Simulation summary

Crystal & Space group & Theory & Electronic density of states near the Fermi level (within about 0.2 eV) [states/eV per atom] & Average Fermi velocity [10⁵ m/s] \\
\hline
MoCuNi$_{2}$ & I$\bar{4}$m2, no. 119 & HSE & 0.593 & 3.658 \\